r2SCAN+D4 gives scandium oxyiodide [P4/nmm] a me* of 2.19 m0.
r2SCAN+rVV10 gives KSbSe2 [R-3m] a me* of 0.21 m0.
r2SCAN+D4 gives HfNCl [Pmmn] a me* of 0.60 m0.
r²SCAN predicts that alpha-lithium gallate [R-3m] has a me* of 0.43 m0.
r²SCAN gives scheelite-type zirconium germanate a me* of 1.23 m0.
r2SCAN+rVV10 predicts that NaSbSe2 [R-3m] has a me* of 0.21 m0.